{"formula": "In2Ga3Al3Sb8", "sg": "P1, No. 1", "case": "neutral indium vacancy (site 1 of 2), 32-atom cell", "xc": "PBEsol", "calculated ε(lowest unoccupied) − ε(highest occupied) [eV]": 0.000}
{"formula": "In3Ga3B2As8", "sg": "Pm, No. 6", "case": "cadmium-for-indium substitution (site 2 of 3), 1 in 6", "xc": "AM05", "calculated ε(lowest unoccupied) − ε(highest occupied) [eV]": 0.000}